Simulation summary

Calculations on CaPtAl11 (C2/m) with r2SCAN meta-GGA yield an elastic constant (C44) of 41.4 GPa, an elastic constant (C55) of 37.6 GPa, an elastic constant (C66) of 40.4 GPa, an elastic constant (C15) of -0.9 GPa, an elastic constant (C25) of -9.8 GPa and an elastic constant (C35) of 2.1 GPa.
Calculations on BaMg4Zn4 (P42/nmc) with r2SCAN meta-GGA yield an absorption of a small sphere in water (400 to 700 nm) of 15 μm²/μm³ and an absorption of a small sphere in water (700 to 1350 nm) of 4.1 μm²/μm³.
With r2SCAN meta-GGA, we obtain for Hf3CBi (Cmcm) a resistivity times mean free path along worst axis of 30.4 ×10⁻¹⁶ Ω m².
With r²SCAN shifted to the HSE06 gap+SOC, we obtain for Bi2Mo3O12 (dibismuth trimolybdenum dodecaoxide) (C2/c) a refractive index at 589 nm (along b) of 2.33, a refractive index at 589 nm (at 29° from a) of 2.45 and a refractive index at 589 nm (at 48° from c) of 2.50.